First-principles data

Calculations on an O vacancy holding two H in amorphous In-Ga-Zn oxide (In:Ga:Zn = 1:3:6) (mean over sites) with DD-PBE0 + transition-state theory with r2SCAN prefactors (remark: a learned potential made the glass; not checked against measurements; a larger cell would probably lower r2SCAN's barrier at some sites) yield a log10 rate constant (s⁻¹) for the lowest-barrier formation of H2 from two metal-bound H, q = 0, T = 100 °C of -3.3, a log10 rate constant (s⁻¹) for the lowest-barrier formation of H2 from two metal-bound H, q = 0, T = 250 °C of 1.4 and a log10 rate constant (s⁻¹) for the lowest-barrier formation of H2 from two metal-bound H, q = 0, T = 400 °C of 4.1.
With HSE06 ΔSCF on r2SCAN geometries, we obtain for an O atom (neighbours Ga at 1.85 Å (which has 4 O), Zn at 2.08 Å (4 O), Zn at 2.15 Å (4 O), In at 2.17 Å (6 O); 2.29 Å from the defect) at an O vacancy holding one H (charge +1; as H on metal; the missing O was bonded to 1 Ga and 2 Zn; nearest metals Ga at 1.8 Å, Zn at 1.9 Å, Zn at 2.1 Å, Zn at 2.9 Å and Ga at 3.3 Å) in amorphous oxide with a metal composition of In:Ga:Zn = 2:1:3 (remark: not checked against measurements; a learned potential made the glass; without the cell's charged background, about 0.2 eV higher per unit of positive charge) an O 1s core-level shift (CLS) from the mean O binding energy in the pristine film of 0.20 eV.
Calculations on the recoil ejection of HCl from the surface of HCl-modified (2.8 nm⁻²) reconstructed a-SiO2 surface with free OH (kick along the outward normal to the group HCl as a whole, which has no covalent bonds to the surface and whose Cl lies 1.35 Å below the highest atom, 1.45 nm² cell at 0 K, one trajectory after a recoil of 0.7143 eV) with r2SCAN molecular dynamics (remark: a learned potential made the glass) yield a potential energy gain after 230.8 fs of 0.39 eV, a potential energy gain after 278.8 fs of 0.43 eV and a potential energy gain after 334.3 fs of 0.45 eV.
Calculations on an O atom (bonded to 3 In and 1 Zn; 2.67 Å from the defect) at an O vacancy holding two H (charge +2; as one H on metal and a hydroxyl; the missing O was bonded to 4 In; nearest metals In at 1.9 Å, In at 2.0 Å, In at 2.4 Å, In at 2.6 Å and In at 3.3 Å) in amorphous InZnO_x (In/Zn = 2/1) with HSE06 on r2SCAN geometries (remark: such values missed their lab check; a learned potential made the glass; includes a lasting rearrangement of the glass; the sign means little, as η is near 1) yield a nuclear quadrupole coupling constant C_Q of ¹⁷O of -2.55 MHz.
With harmonic transition-state theory on r2SCAN+rVV10//rev-vdW-DF2, we obtain for the reaction Al(CH3)2Cl* → Al(CH3)2* + Cl* on Al-terminated RuAl(100) precovered with 1.9 dmbd per nm² (1.61 nm² cell, dmbd: 2,3-dimethylbutadiene) (remark: the same calculation in rev-vdW-DF2 missed its lab check on clean surfaces' barriers; the barrier may be too high, as the path starts above the reactants' lowest state; the saddle has no imaginary mode on a rigid slab; may be too fast, as any rise to the separated fragments isn't counted) a log10 of the forward rate constant in s⁻¹ at 200 °C of 3.5, a log10 of the forward rate constant in s⁻¹ at 300 °C of 5.2, a log10 of the forward rate constant in s⁻¹ at 400 °C of 6.4 and a base-10 logarithm of the reaction probability per incident gas molecule at 300 °C, if not blocked by the layer of 0.0.
Calculations on vanadium substituting for tungsten in 2H-tungsten disulfide (P6_3/mmc) with HSE06 (remark: less sure for a partly filled d or f shell; this method missed its lab check) yield an acceptor ionization energy (0/-1) of 0.16 eV.
With ωB97M-V//ωB97X-D3(BJ), we obtain for gaseous [MgF2]2 (name: magnesium difluoride dimer) (remark: not checked against measurements; unsure, as CCSD(T) disagrees) an adiabatic ionization energy of 11.94 eV.
Calculations on HfC (Fm-3m) (in tension along [100], other stresses relaxed) with r2SCAN (remark: past the first instability in r2SCAN) yield a lateral strain in the [010] direction at 10% elongation of -1.4 %, a lateral strain in the [010] direction at 12.5% elongation of -1.7 %, a lateral strain in the [010] direction at 15% elongation of -2.0 %, a lateral strain in the [010] direction at 17.5% elongation of -2.2 %, a lateral strain in the [010] direction at 20% elongation of -2.4 % and a lateral strain in the [010] direction at 22.5% elongation of -2.5 %.
Calculations on an F atom (in F3W; bonded to W; one of 2 alike) of the adsorbed product of the step WF5* → WF4* + F* (earlier: WF6 dissociates at its bond to F) on pristine (0001) facet of β-phase Si3N4 (coverage 0.67 per nm²) with r2SCAN on r2SCAN+rVV10 geometries (remark: the surface is metastable, as it has a lower form; the product may have lower forms) yield a Bader effective charge of fluorine in the ground state of -0.58 e.
Calculations on an In atom (bonded to 5 O; 2.90 Å from the defect) at interstitial H (charge +1; as a hydroxyl; nearest metals In at 2.6 Å, Ga at 2.6 Å, Ga at 2.7 Å, In at 2.9 Å and In at 2.9 Å) in amorphous InGaO_x (In/Ga = 3/1) with r2SCAN (remark: such values missed their lab check, which had only other elements; a learned potential made the glass) yield a ¹¹⁵In NQCC (C_Q) of -100 MHz and a quadrupolar asymmetry parameter ηQ of 0.39.
With binary-encounter-Bethe (BEB) theory on G0W0 levels//ωB97X-D3(BJ), we obtain for gaseous CrS (name: chromium monosulfide) (remark: not checked against measurements; spin-contaminated) a σ_max (total electron-impact ionization) of 9.33 Å² and an electron impact energy at maximum σ_ion of 64 eV.
With r2SCAN+rVV10, we obtain for the band of the rock of CH3 bonded to N (mixed with the umbrella of CH3 bonded to Si; the highest in wavenumber of 3 such; one mode per cell) at the reacting site after the step SiMe3* → SiMe2* + Me* (earlier: SiMe3(NMe2) dissociates at its bond to NMe2) on bare Al(111) (1.1 nm² cell) (remark: the product may have lower forms) a participation of the named motion in the band of 63 %.
Calculations on the surface reaction CH2CCHCCH2_ads → CH2CCHCCH_ads + H_ads on NiSi(010) terminated by both Ni and Si atoms (axis convention b < a < c) with optB88-vdW//rev-vdW-DF2 (remark: the same calculation in rev-vdW-DF2 missed its lab check; the barrier may be too low, as DFT didn't follow the whole path) yield a transition-state energy relative to the adsorbed reactant of 1.31 eV.
Calculations on gaseous AlMe2(dmae) (name: (2-dimethylaminoethoxo)dimethylaluminium) with G0W0@ωB97X-D3(BJ)//ωB97X-D3(BJ) (remark: not checked against measurements) yield a binding energy of the occupied level numbered 2 from the HOMO, degenerate sets counted once of 10.1 eV, a binding energy of the occupied level numbered 3 from the HOMO, degenerate sets counted once of 10.2 eV, a binding energy of the occupied level numbered 4 from the HOMO, degenerate sets counted once of 10.6 eV, a binding energy of the occupied level numbered 5 from the HOMO, degenerate sets counted once of 12.0 eV, a binding energy of the occupied level numbered 6 from the HOMO, degenerate sets counted once of 12.9 eV and a binding energy of the occupied level numbered 7 from the HOMO, degenerate sets counted once of 13.2 eV.
With harmonic transition-state theory on optB88-vdW//rev-vdW-DF2, we obtain for Cl loss from AlCl3* to give AlCl2* and Cl* on the Al-terminated (110) facet of Al3Ta already carrying 15.1 F adatoms per nm² (1.4 nm² cell) (remark: the same calculation in rev-vdW-DF2 missed its lab check on clean surfaces' barriers; the surface itself rearranges; the layer rearranges into a lower form than its reference; it may split as it lands; counts from the reactant's rearranged layer; the search may have missed a lower arrangement of the layer; may include a further rebuilding of the surface; may be too fast, as any rise to the separated fragments isn't counted) a log10 of the forward rate constant in s⁻¹ at 200 °C of 10.8, a log10 of the forward rate constant in s⁻¹ at 300 °C of 11.1 and a log10 of the forward rate constant in s⁻¹ at 400 °C of 11.3.
Calculations on In on Hf's site near the interface of amorphous HfO2 on amorphous In3GaZn2O8 (0.0 Å into the amorphous In3GaZn2O8 from interface 1, at a site bonded to 6 O) with r2SCAN (remark: one site in one model; shallow levels aren't counted) yield a stable defect charge at EF − EV = 0, with EV that of a-In3GaZn2O8 of 1 e and an equilibrium defect charge in the n-type limit, EF = EC of amorphous In3GaZn2O8 of -1 e.
With LAK on r2SCAN geometries, we obtain for a Ga atom (neighbours O at 1.83, 1.83, 1.84 and 1.85 Å; nearest metal Ga at 2.79 Å; 3.03 Å from the defect) at interstitial H (charge +1; as a hydroxyl; nearest metals Ga at 2.4 Å, Ga at 2.5 Å, Ga at 2.9 Å, Ga at 3.0 Å and Ga at 3.0 Å) in amorphous GaZnO_x (Ga/Zn = 5/1) (remark: such values missed their lab check; a learned potential made the glass) a quadrupole interaction constant C_Q of the ⁷¹Ga nucleus of -15.1 MHz and a quadrupolar asymmetry parameter ηQ of 0.83.
Calculations on iron substituting for zinc in wurtzite zinc oxide (net spin 5 μB at charge +1 and 4 μB at charge 0) with DD-r2SCAN + one-dimensional multiphonon theory with HSE06 coupling (remark: other routes probably dominate; such values missed their lab check badly, and real capture can be far faster) yield a direct nonradiative multiphonon electron capture cross section at T = 300 K, initial charge state +1 of 3.1e-18 cm².
With LDA, we obtain for wurtzite AlN alloyed with In and Gd at 12.5% and 12.5% of the cation sites, respectively (stress-free, one quasi-random Al36In6Gd6N48 cell, lowest unconstrained path found for polarization reversal in 48 formula units) (remark: not checked against measurements) a polarization switching barrier of 79.0 meV per formula unit.
Calculations on boron substituting for gallium next to sulfur substituting for nitrogen in alpha-gallium nitride (charge +1, Cs symmetry, local vibrational mode: the 4th highest of 8, mainly a stretch of S-B, in a phonon gap) with r2SCAN yield a KE(defect B)/KE(mode) of 0.43, a modal KE fraction (N neighbour, 1.60 Å from defect B) of 0.13, a mode kinetic energy fraction on N at 1.59 Å from the defect B atom (higher value of 2 such neighbors) of 0.13, a KE(N)/KE(mode) for N at 1.59 Å from defect B (lower ratio of 2 such atoms) of 0.11, a modal KE fraction (S neighbour, 2.09 Å from defect B) of 0.03 and an angle of the mode eigenvector to the crystallographic c axis at the defect's boron atom of 53 deg.
With LAK with a full core hole on r2SCAN geometries, we obtain for an O atom (neighbours Ga at 1.89 Å (which has 4 O), Ga at 1.93 Å (5 O), In at 2.25 Å (6 O), Ga at 2.26 Å (5 O)) in amorphous In-Ga oxide (In:Ga = 1:5) (defect-free, quenched sample 6, 1 eV broadening, energy scale calibrated to ZnO's measured peak) (remark: such values missed their lab check; a learned potential made the glass) a X-ray absorption onset E_onset at the O K edge (0.25 Mb criterion) of 532.74 eV, a normalized first moment of the O K-edge XAS spectrum over 528–548 eV of 538.55 eV, a location of the 1st of 3 maxima in the O K-edge absorption cross-section of 534.4 eV, a photon energy of O K-edge absorption peak 2 of 3 of 537.8 eV and an energy position of peak 3 of 3 in the O K-edge absorption spectrum of 540.1 eV.
With PBEsol ΔSCF on r2SCAN geometries, we obtain for magnesium substituting for silicon next to nitrogen substituting for carbon in 4H-silicon carbide (P6_3mc) (4H polytype, charge -1, on the Si site with 4 C at 1.88 to 1.89 Å and the C site with 4 Si at 1.88 to 1.90 Å, atom: Mg with 3 C at 2.07 to 2.09 Å and 1 N at 2.09 Å, part of the defect) (remark: such values missed their lab check, which had only other elements; the frozen core may make Mg's shifts 10 to 20% too large) a Mg 2p core-level binding energy shift relative to substitutional Mg on the Si site in charge state -2 of 0.94 eV.
With r2SCAN on r2SCAN+rVV10 geometries, we obtain for 2H-WSe2 (P63/mmc) with a substitutional Zr_W density of 6.7×10²⁰ cm⁻³ (4.17% of the W sublattice) (bulk layered crystal, periodic array of neutral dopants, at the undoped r2SCAN+rVV10 lattice, no spin-orbit coupling) (remark: not checked against measurements) a change in energy with doping of the lowest level arising from valence band edge splitting of -0.564 eV, a spectral weight w of the lowest-lying state split from the VB edge of 11 %, a change in energy with doping of the next-to-lowest level arising from valence band edge splitting of 0.127 eV and a spectral weight of the second-lowest sublevel of the split valence band edge of 87 %.
Calculations on HI* → H* + I* bond scission on Si-terminated NiSi2 (111) pre-covered with 6.9 I nm⁻² (1.15 nm² cell) with r2SCAN+rVV10//rev-vdW-DF2 (remark: the same calculation in rev-vdW-DF2 missed its lab check on clean surfaces' barriers; the clean surface's value is doubtful) yield a coverage-induced shift of the transition-state energy from its clean-surface value, both relative to the gas phase of 0.21 eV.
Calculations on Ga on Al's site next to Y on Al's site in alpha-Al2O3 (R-3c) (charge -2, atom: Ga with 6 O at 2.00 to 2.57 Å, part of the defect) with HSE06 ΔSCF on r2SCAN geometries (remark: such values missed their lab check, which had only other elements) yield a Ga 2p core-level binding energy shift relative to substitutional Ga on the Al site in charge state 0 of -3.00 eV.
Calculations on Cp ligand loss, Al(N(CH3)2)2(C5H5)(ads) → Al(N(CH3)2)2(ads) + C5H5(ads), on the Al-terminated NiAl(100) surface with rev-vdW-DF2 (remark: this method missed its lab check; an adsorbate's ring lies on the surface, and has nearly left its metal) yield a transition-state energy relative to the adsorbed reactant of 1.10 eV.
Calculations on an Al atom (in CH3AlCl; bonded to C and Cl, and to 2 O of the surface) of reacted AlMe2Cl (split into CH3AlCl (on Ga and O) and CH3 (on Ga)) on bare β-Ga2O3(010) (coverage 0.73 per nm²) with r2SCAN on r2SCAN+rVV10 geometries (remark: the surface is metastable, as it has a lower form; other products may be lower) yield a Bader effective charge of aluminum in the ground state of 2.38 e, an Al Bader charge (core-hole state, incl. hole charge) of 2.62 e and a Bader electrons gained by the adsorbate upon core-hole creation (overestimates the charge transfer) of 0.29.
Calculations on the gas-phase ligand exchange GeH3Cl + BH3 → GeH4 + BH2Cl with PBE0-D3(BJ)//ωB97X-D3(BJ) (remark: not checked against measurements) yield an enthalpy change of the reaction at 298 K of -36.6 kJ/mol.
With r2SCAN ΔSCF on r2SCAN+rVV10 geometries, we obtain for a C atom (bonded to 2 H and C, and to 3 W of the surface; one of 2 alike) of intact adsorbed (2,4-dimethylpentadienyl)(ethylcyclopentadienyl)ruthenium on bare W(110) surface (coverage 0.88 per nm²) (remark: its lab check passed, but had no case like this; partly dissociated, with a bond stretched by over 18%) a C 1s binding energy (referenced to the Fermi level, calibrated to one measured line) of 284.47 eV.
Calculations on vacancy-mediated migration of tantalum in tetragonal Nb4N3 (I4/mmm) (on Nb's site, paired with a vacancy of Nb, rich limits set by the pure elements or spontaneous vacancies, ignoring other compounds) with RPBE on r2SCAN geometries (remark: the same calculation in r2SCAN missed its lab check; diffusion in real samples may be far faster) yield a Nb-rich activation energy for diffusion via equilibrium vacancies of 4.61 eV and a N-rich activation energy for diffusion via equilibrium vacancies of 3.24 eV.
Calculations on Al-doped monoclinic HfO2 (P21/c) with Al on 12.5% of cation sites and charge-compensating vacancies on 3.12% of O sites (clamped to the polar phase's (111) plane at -2% biaxial strain, in its own lowest orientation, one quasi-random Hf28Al4O62 cell) with LDA (remark: not checked against measurements; a more distorted form of the stress-free polar phase is lower) yield a ΔE relative to the polar Pca2_1 film of -45.1 meV per formula unit.
With rev-vdW-DF2, we obtain for the reaction Ru(EtCp)(dmpd)* → Ru(CH3C(CH)CHC(CH2)CH3)(EtCp)* + H* on Ru(10-15) precovered with 5.9 O per nm² (1.69 nm² cell, dmpd: 2,4-dimethylpentadienyl) (remark: this method missed its lab check on clean surfaces' barriers; the layer rearranges into a higher form than its reference, and a lower one may exist; the search may have missed a lower arrangement of the layer) a transition-state energy relative to the adsorbed reactant of 0.50 eV, an energy of the activated complex relative to the reactant in the gas phase of -2.62 eV and a coverage-induced shift of the transition-state energy from its clean-surface value, both relative to the gas phase of 1.18 eV.